Calculated properties

BiInO4 (Cmmm) by r²SCANh -> calculated bandgap energy 0.7 eV